Simulation summary

HSE06 run on Cs4Au3Ag (Pmm2, No. 25), neutral Au vacancy (V_Au) (site 3 of 3), supercell size: 32 atoms, reference: pure elements (remark: doubtful: it includes the strain energy of another functional's geometry) finished: defect formation energy = 0.59 eV